Calculated properties

Formula  Symmetry  Case  Method  Remark  ω_max(Γ) [cm⁻¹]
orthorhombic WCu₂Ni  Pmmm, No. 47  -  SOGGA  without LO-TO splitting  264
tetragonal Hf₂Zr₂C  P4/mmm, No. 123  -  BEEF-vdW  without LO-TO splitting  489
orthorhombic MgZr₃N  Pmmm, No. 47  8 GPa  PBEsol  without LO-TO splitting  619
Ti2MoCu  P4/mmm  -  HSE06  without LO-TO splitting  303